Simulation summary

r2SCAN meta-GGA gives a Ga atom (bonded to 5 O; 3.93 Å from the defect) at an O vacancy (charge +2; the missing O was bonded to 1 Ga and 3 Zn; nearest metals Zn at 2.1 Å, Zn at 2.6 Å, Zn at 2.7 Å, Ga at 2.9 Å and In at 3.5 Å) in amorphous InGaZnO4 (remark: not checked against measurements; a learned potential made the glass; without the cell's charged background, about 0.2 eV higher per unit of positive charge; with the core hole its sign may differ) an initial-state Ga 1s binding-energy shift (relative to its element's mean in the defect-free film) of 0.19 eV and an initial-state Ga 1s binding-energy shift (relative to the same atom without the defect) of 0.08 eV.